Sc2AlN3 in P2/m by PBEsol -> a 5.349 Å, cell parameter along the b axis 3.078 Å, c 7.538 Å, volumetric mass density 4.252 g/cm^3, nearest-neighbor distance averaged over all atoms 2.141 Å, angle β between the conventional lattice vectors a and c 90.32 deg
TaPdRhAl in I4/mmm by PET-OMAD-S (machine-learned potential) -> aggregate shear-wave velocity V_S 2.829 km s⁻¹, Debye temperature (elastic) 385.5 K
In3Ga2Al2Sb7 in R3m by PBEsol -> volume per atom 31.3 Å3/atom
La2PSe in P4/mmm by HSE06 -> DOS within ~0.2 eV of E_F 0.288 states/eV per atom, mean Fermi velocity ⟨v_F⟩ 8.497 10⁵ m/s
LiLu2NbO6 in R3 by PBEsol -> Hill-averaged shear modulus G_H 53.92 GPa, VRH Young's modulus 129.5 GPa, C11 209.2 GPa, C12 88.22 GPa, C13 23.68 GPa
HfC2 in P6/mmm by r2SCAN+SOC -> computed electronic band gap 0.00 eV
TeAsBr in P3m1 by rVV10 -> incompressibility 32 GPa
LaTiNi2Zn in I-4m2 by PBEsol (remark: without LO-TO splitting) -> maximum zone-center phonon frequency (no LO-TO splitting) 228 cm^-1